Calculated properties

Task: estimate the rev-vdW-DF2 result for MoCp2 adsorbed on Mo/N-terminated β-Mo2N(001).
Answer: minimum bond length from adsorbed-species molybdenum to surface nitrogen 2.07 angstrom, d_min(Mo_ads-Mo_surf) 2.67 angstrom, minimum bond length from adsorbed-species carbon to surface molybdenum 2.26 angstrom, minimum bond length from adsorbed-species hydrogen to surface molybdenum 2.06 angstrom, length of the longest Mo-C bond within the adsorbed species 2.37 angstrom and longest C–C bond in the adsorbed species 1.48 angstrom